Computed values

r2SCAN+rVV10 predicts that Si substituting for Bi in GeBiTe3 (space group P21/m) (25% Si) has an a of 7.126 Å, a b lattice parameter of 4.145 Å, a unit-cell edge length c of 10.53 Å, an average of the 6 shortest interatomic distances from the doping site of 2.781 Å and a change in average atomic volume of -2.332 %.
BEEF-vdW predicts that a neutral nitrogen interstitial defect (N$_{i}$) in InTi$_3$ (space group Fm$\bar{3}$m, #225) (32-atom supercell, Ti-rich conditions) (remark: doubtful: it includes the strain energy of another functional's geometry) has an E$_f$ of -2.19 eV.
LDA gives FeGeY (space group I4/mmm, #139) a DOS within ~0.4 eV of E$_F$ of 0.758 states/eV per atom, a maximum local spin moment of 0.003 μ_B and a spin polarisation near the Fermi level of -18.55 %.
LDA gives a neutral Sn vacancy in CdSnBi2 (space group I-42d) (32-atom cell) a DOS within ~0.4 eV of E$_F$ of 0.469 states/eV per atom.
r²SCAN gives a substitutional arsenic impurity (As$_{Ti}$) in α-titanium (1 of 36 replaced) a DOS within ~0.4 eV of E$_F$ of 1.124 states/eV per atom.
HISS predicts that a neutral hafnium monovacancy (V$_{Hf}$) (next to 4 C and 2 N) in C$_5$Hf$_8$N$_3$ (space group R$\bar{3}$m, #166) (supercell of 32 atoms) has a DOS within ~0.4 eV of E$_F$ of 0.090 states/eV per atom.
HISS predicts that the (11-20) surface of Ta3TiC4 (space group R-3m) (7.8 Å film) (remark: doubtful: it includes the strain energy of another functional's geometry) has a specific surface energy of 3.92 J m-2.
GGA-PBEsol predicts that titanium incorporated on the niobium sublattice (Ti$_{Nb}$) (site 2 of 2) in MnNb$_3$Se$_6$ (space group P6$_3$22, #182) (1 of 12 replaced) has an a of 5.982 Å, a unit-cell edge length c of 12.56 Å, an average of the 6 shortest interatomic distances from the doping site of 2.572 Å and a change in average atomic volume of -0.502 %.
LDA gives a neutral silicon monovacancy (V$_{Si}$) (next to 3 Si and 1 Sn) in ordered Sn$_{0.5}$Ge$_{0.125}$Si$_{0.375}$ (space group R3m, #160) (supercell of 32 atoms) (remark: doubtful: the average over energy may be far from the value at the Fermi level itself, and can even change the other way) a DOS within ~0.4 eV of E$_F$ of 0.242 states/eV per atom.
HSE gives a thin (100)-oriented layer of CaIn$_2$Pd$_4$ (~12 Å thick, indexed on the ordered crystal's axes, outermost Ca replaced by Ba) a workfunction of 3.21 eV.
r²SCAN gives CuPY(110) surface (space group I4$_1$md, #109) (d$_{slab}$ = 5.5 Å) an ionization potential (IP) of 3.45 eV.
r²SCAN predicts that the (001) surface of Zn2SiF8 (space group C2/m) (8.5 Å film) has a theoretical direct gap E$_g$,dir of 5.627 eV.
PBEsol+DMFT gives CoCu$_2$Pt (space group I$\bar{4}$m2, #119) a highest long-lived on-site d-electron moment in the paramagnetic (PM) phase of 1.674 μ_B and a maximum instantaneous local moment of a d shell of 1.883 μ_B.
HSE predicts that GaIrO$_6$Sr(11$\bar{2}$0) surface (space group P312, #149) (d$_{slab}$ = 10.3 Å) (remark: doubtful: this k-mesh is coarse for a metal) has an electron affinity of 6.02 eV.
AM05 gives CdNi$_6$O$_8$Sr (space group Pm$\bar{3}$, #200) (remark: doubtful: it includes the strain energy of another functional's geometry) an energy relative to the composition-weighted average of CdNi$_3$O$_4$ and SrNi$_3$O$_4$ in their Pm$\bar{3}$n forms of -7.937 meV/atom.
GGA-PBEsol gives a thin (101)-oriented layer of LaRu$_2$Sb$_2$ (film thickness ~8 Å, plane indexed on the ordered lattice) a DOS within ~0.2 eV of E$_F$ of 0.986 states/eV per atom.
WC gives MgSnZr$_2$ (space group I4/mmm, #139) a DOS within ~0.2 eV of E$_F$ of 0.619 states/eV per atom and a mean magnitude of the group velocity on the Fermi surface of 4.180 10⁵ m/s.
GGA-PBEsol gives a neutral tungsten monovacancy (V$_{W}$) (next to 1 Ga and 9 Si) in GaSi$_3$W$_2$ (space group P4mm, #99) (24-atom supercell, elemental reference states) an E$_f$ of 3.70 eV.
HSE predicts that C$_2$Mo$_2$V(11$\bar{2}$0) surface (space group R$\bar{3}$m, #166) (d$_{slab}$ = 8.9 Å) (remark: doubtful: it includes the strain energy of another functional's geometry) has a specific surface energy of 3.10 J m-2.
PET-OMat-S (machine-learned potential) gives Hf2Ta3 (space group C2/m) a heat of formation of 0.11 eV atom⁻¹.
SevenNet-0 (machine-learned potential) gives Ge$_2$MnNiY (space group I$\bar{4}$m2, #119) a lowest optical-branch frequency at the BZ center (negative for an imaginary mode) of 78.79 1/cm.
LDA gives CuSe$_3$TlZr(110) surface (space group Cmcm, #63) (d$_{slab}$ = 3.7 Å) (remark: doubtful: the gap is so narrow that the bands may be crossed or inverted) a theoretical direct gap E$_g$,dir of 0.022 eV.
LDA predicts that barium zincate(110) surface (space group Pna2$_1$, #33) (d$_{slab}$ = 9.6 Å) has an ionization potential (IP) of 3.10 eV.
r2SCAN+SOC gives cadmium incorporated on the zinc sublattice (Cd$_{Zn}$) (14-fold site) in Cu$_2$NbZn$_3$ (space group P4/mmm, #123) (1 of 12 replaced) (remark: doubtful: it includes the strain energy of another functional's geometry) a substitution energy of 0.52 eV.
r2SCAN+D3(BJ) gives Bi$_4$Sb$_2$Se$_9$ (space group P$\bar{1}$, #2) a volume of 28.5 A^3/atom.
r2SCAN+D3(BJ) predicts that a neutral F interstitial in PdF5 (space group C2/c) (36-atom cell, Pd-rich) has an E$_f$ of 1.92 eV.
EAM (force field) gives Co$_5$FePd$_2$(11$\bar{2}$0) surface (space group P3m1, #156) (d$_{slab}$ = 5.1 Å) a specific surface energy of 1.97 J m-2.
r²SCAN gives CuPt$_4$Rh$_5$Ru$_{10}$ (space group Pm, #6) (dopants on nearby sites) a minimum distance between the two copper atoms of 2.716 Å.
HSE gives neutral carbon on the silicon site (C$_{Si}$) (site 2 of 3) in C$_6$Hf$_2$Si$_3$W (space group P3m1, #156) (supercell of 36 atoms) a DOS within ~0.4 eV of E$_F$ of 0.142 states/eV per atom.
r²SCAN predicts that potassium tantalate (space group C2/m, #12) has an a of 9.613 Å, a b lattice parameter of 8.470 Å, a unit-cell edge length c of 7.811 Å and a β (conventional cell) of 94.92 degrees.
optB86b-vdW predicts that tungsten incorporated on the copper sublattice (W$_{Cu}$) in wurtz-stannite Cu$_2$MgS$_4$Si (1 of 8 replaced) has a total spin magnetic moment of the cell of 0.998 μ_B and a maximum local spin moment of 0.584 μ_B.
GGA-PBEsol gives Bi substituting for Sb in SrAuSbTe3 (space group P21/m) (1 in 4) a theoretical maximum bandgap in the neighbourhood of the Fermi energy of 0.368 eV and a theoretical ε(lowest unoccupied) − ε(highest occupied) of 0.368 eV.